Simulation summary

crystal & system & theory & remark & isotropic HFCC (73Ge) of the atom with the largest spin population, charge state 0 [MHz] \\
\hline
Ge_In near the a-HfO2/a-In3GaZn2O8 interface & 0.7 Å into the amorphous In3GaZn2O8 from interface 2, at a site bonded to 6 O & HSE06 & one site in one model; this method missed its lab check & -924.9 \\
regular Si-Si bond + Cl, near the SiO2/Si0.75Ge0.25(001) interface (Si0.75Ge0.25 strained to Si) & 1.6 Å into the Si0.75Ge0.25 from interface 1 & HSE06 & one site in one model; the passivant doesn't stay bonded at the defect; the defect moves or rebonds away from this site; its depth differs with its charge; this method missed its lab check & -116.2 \\